DFT results

compound & space group & functional & remark & average electron effective mass [mₑ] \\
\hline
Bi2 O2 S3 Sr2 & C2/m, #12 & r2SCAN meta-GGA & - & 0.42 \\
RbNa2CuO2 (rubidium sodium copper oxide) & I4/mmm, #139 & TASK & doubtful & 0.86 \\
ScAlO3 (scandium aluminum oxide) & R-3, #148 & SCAN & - & 2.60 \\
C1 N4 Sn2 & Aea2, #41 & optB88-vdW & - & 0.61 \\
ZnC4H4Se4 & C2 & r2SCAN+D3(BJ)-ATM & doubtful & 1.86 \\
BaInP & P3m1 & HLE17 & - & 0.26 \\
Be2ZnHgS4 & P-42m & DFT (PBEsol) & - & 0.20 \\
Ba1 Ca1 La1 Nb1 O6 & I-4, #82 & DFT (PBEsol) & doubtful & 1.76 \\
Li9 N1 Se3 & Pm-3m, #221 & DFT (PBEsol) & - & 0.34 \\
W2SeS2Te & P1 & rVV10 & doubtful: it relaxed to a cell whose proportions differ from the given one's by over 8% & 0.54 \\
K3PbSe3 & C2/m & DFT (PBEsol) & - & 0.39 \\
CaSc2SnO6 (calcium scandium tin oxide) & R3, #146 & MGGAC & - & 0.57 \\